## AuAgPdSn intermetallic (space group #40)
r²SCAN+rVV10 results
D(E) averaged from about 0.2 eV below to about 0.2 eV above E_F: 0.371 states/eV per atom